formula & space group & system & theory & remark & volume [Å³/atom] \\
\hline
rhombohedral In5Ga2P5As2 & R3m & P = 2 GPa & DFT (PBEsol) & - & 23.9 \\
trigonal K2AgRhH6 & P-3m1 & - & PET-OMAD-S (machine-learned potential) & - & 14.6 \\
Al5PBi2Sb2 & R3m & -0.8% biaxial strain in the (0001) plane & r2SCAN meta-GGA & - & 28.2 \\
MgCdTe2 & Cm & - & OFR2 & - & 33.5 \\
MnCo3Ni & Cm & - & DFT (PBEsol) & doubtful & 10.3 \\
rhombohedral Sn3ZnSSe3 & R3m & - & vdW-DF2 & doubtful: it relaxed to a cell whose proportions differ from the given one's by over 8% & 31.5 \\
monoclinic Fr2K3I2Br3 & C2/m & - & DFT (PBEsol) & - & 44.5 \\
BeHg3Te4 & I-42m & - & DFT (PBEsol) & - & 30.7 \\